{"formula": "a-LaAlO3", "case": "one N2 molecule, at one cell's bottleneck, in a ring of 5 Al and 5 O atoms, centred 1.68 Å from the nearest atom of the undisturbed glass, closest contact N to O 2.39 Å", "xc": "transition-state theory on r²SCAN+rVV10", "remark": "not checked against measurements; a learned potential made the glass; bonds of the glass change; uncertain by an order of magnitude or more; a real film may be far more permeable", "log10 permeability coefficient (mol m⁻¹ s⁻¹ Pa⁻¹) for that cell at 25 °C, dilute gas": -60.1, "log10 permeability coefficient (mol m⁻¹ s⁻¹ Pa⁻¹) for that cell at 200 °C, dilute gas": -43.7, "log10 permeability coefficient (mol m⁻¹ s⁻¹ Pa⁻¹) for that cell at 400 °C, dilute gas": -35.3}